rhombohedral Al₄ZnON₄ (space group No. 160), temperature: 300, grain: 20 by r²SCAN -> κph ∥ c (300 K, BTE, r2SCAN) 19.45 W/(m K)
rhombohedral InLuO₃ (space group No. 148), temperature: 300 by r²SCAN -> κph ∥ c (300 K, BTE, r2SCAN) 11.26 W/(m K)